We ran r2SCAN meta-GGA on the Y-Mg-Au compound YMg4Au5 (space group P4/mmm, #123) and found that its mean Bader effective charge QB of Y is 1.72 e, its mean Bader effective charge QB of Mg is 1.61 e and its mean Bader effective charge QB of Au is -1.63 e.
We ran r2SCAN meta-GGA on Cs2Ga2O(BO3)2 (space group P2_1/c, #14) and found that its mean Bader effective charge QB of Cs is 0.88 e, its mean Bader effective charge QB of Ga is 1.97 e, its mean Bader effective charge QB of B is 2.41 e and its mean Bader effective charge QB of O is -1.51 e.
We ran r2SCAN meta-GGA on ScZr2Ga (space group P4/mmm) and found that its mean Bader effective charge QB of Sc is 1.16 e, its mean Bader effective charge QB of Zr is 0.29 e and its mean Bader effective charge QB of Ga is -1.74 e.
We ran r2SCAN meta-GGA on Li3Pu3TaS8 (lithium plutonium tantalum sulfide) (space group R-3m, #166) and found that its mean Bader effective charge QB of Li is 0.91 e, its mean Bader effective charge QB of Pu is 1.76 e, its mean Bader effective charge QB of Ta is 2.12 e and its mean Bader effective charge QB of S is -1.27 e.
When the Fe-Pt-Al compound Fe4PtAl5 (space group P4/mmm, #123) is calculated with r2SCAN meta-GGA, the mean Bader effective charge QB of Fe is -1.59 e, the mean Bader effective charge QB of Pt is -2.16 e and the mean Bader effective charge QB of Al is 1.71 e.
When the Sc-Ag-Au compound Sc3AgAu2 (space group P4/mmm, #123) is calculated with r2SCAN meta-GGA, the mean Bader effective charge QB of Sc is 1.62 e, the mean Bader effective charge QB of Ag is -1.42 e and the mean Bader effective charge QB of Au is -1.73 e.
We ran r2SCAN meta-GGA on CaPd4Si12 (space group Im-3) and found that its mean Bader effective charge QB of Ca is 1.44 e, its mean Bader effective charge QB of Pd is -1.12 e and its mean Bader effective charge QB of Si is 0.25 e.
We ran r2SCAN+U on CaCo3O(PO4)3 (space group P2_1/m, #11) and found that its mean Bader effective charge QB of Ca is 1.69 e, its mean Bader effective charge QB of Co is 1.83 e, its mean Bader effective charge QB of P is 3.88 e and its mean Bader effective charge QB of O is -1.45 e.
We ran r2SCAN meta-GGA on La2MgNi4Sn3 (space group P-4m2) and found that its mean Bader effective charge QB of La is 1.50 e, its mean Bader effective charge QB of Mg is 1.45 e, its mean Bader effective charge QB of Ni is -0.83 e and its mean Bader effective charge QB of Sn is -0.38 e.
When Cs5As2Cl2 (space group Cmce, #64) is calculated with r2SCAN+rVV10, the mean Bader effective charge QB of Cs is 0.75 e, the mean Bader effective charge QB of As is -1.03 e and the mean Bader effective charge QB of Cl is -0.86 e.
We ran r2SCAN meta-GGA on the Co-Rh-Ga compound CoRh5Ga6 (space group Immm, #71) and found that its mean Bader effective charge QB of Co is -0.10 e, its mean Bader effective charge QB of Rh is -0.71 e and its mean Bader effective charge QB of Ga is 0.61 e.
When V2Si (space group Pnma) is calculated with r2SCAN meta-GGA, the mean Bader effective charge QB of V is 0.73 e and the mean Bader effective charge QB of Si is -1.46 e.
When the Ba-Hg-In compound Ba4Hg3In (space group I4/mmm, #139) is calculated with r2SCAN meta-GGA, the mean Bader effective charge QB of Ba is 1.13 e, the mean Bader effective charge QB of Hg is -1.09 e and the mean Bader effective charge QB of In is -1.28 e.
We ran r2SCAN meta-GGA on RbMoO3(IO3) (space group Pna2_1, #33) and found that its mean Bader effective charge QB of Rb is 0.91 e, its mean Bader effective charge QB of Mo is 2.80 e, its mean Bader effective charge QB of I is 2.72 e and its mean Bader effective charge QB of O is -1.07 e.
We ran r2SCAN+U on Ba2PuAmO6 (barium plutonium americium oxide) (space group Immm, #71) and found that its mean Bader effective charge QB of Ba is 1.59 e, its mean Bader effective charge QB of Pu is 2.40 e, its mean Bader effective charge QB of Am is 2.28 e and its mean Bader effective charge QB of O is -1.31 e.
When EuAgW2O8 (europium silver tungsten oxide) (space group C2/m, #12) is calculated with r2SCAN meta-GGA, the mean Bader effective charge QB of Ag is 0.76 e, the mean Bader effective charge QB of Eu is 2.22 e, the mean Bader effective charge QB of W is 3.07 e and the mean Bader effective charge QB of O is -1.14 e.
When Pu2Br2Cl3 (space group C2/m) is calculated with r2SCAN+U, the mean Bader effective charge QB of Pu is 1.82 e, the mean Bader effective charge QB of Br is -0.70 e and the mean Bader effective charge QB of Cl is -0.75 e.
When HgAt3 (space group C2, #5) is calculated with r2SCAN+rVV10, the mean Bader effective charge QB of Hg is 0.29 e and the mean Bader effective charge QB of At is -0.10 e.
We ran r2SCAN+rVV10 on Ta2PdSe2S4 (space group C2/m, #12) and found that its mean Bader effective charge QB of Pd is 0.21 e, its mean Bader effective charge QB of Ta is 2.04 e, its mean Bader effective charge QB of Se is -0.55 e and its mean Bader effective charge QB of S is -0.80 e.
We ran r2SCAN+U on Tl2PuI2Br4 (space group C2/m, #12) and found that its mean Bader effective charge QB of Tl is 0.73 e, its mean Bader effective charge QB of Pu is 2.01 e, its mean Bader effective charge QB of I is -0.52 e and its mean Bader effective charge QB of Br is -0.61 e.
When Cs2CdBr2F2 (space group I4/mmm, #139) is calculated with r2SCAN+rVV10, the mean Bader effective charge QB of Cs is 0.85 e, the mean Bader effective charge QB of Cd is 1.28 e, the mean Bader effective charge QB of Br is -0.67 e and the mean Bader effective charge QB of F is -0.83 e.
We ran r2SCAN meta-GGA on CaCuZn (space group Imm2) and found that its mean Bader effective charge QB of Ca is 1.35 e, its mean Bader effective charge QB of Cu is -0.78 e and its mean Bader effective charge QB of Zn is -0.57 e.
When the Na-Sr-Zn compound Na2Sr2Zn (space group I4/mmm, #139) is calculated with r2SCAN meta-GGA, the mean Bader effective charge QB of Na is 0.25 e, the mean Bader effective charge QB of Sr is 1.00 e and the mean Bader effective charge QB of Zn is -2.50 e.
When the Rh-Pt compound Rh4Pt3 (space group Imm2, #44) is calculated with r2SCAN meta-GGA, the mean Bader effective charge QB of Rh is 0.13 e and the mean Bader effective charge QB of Pt is -0.17 e.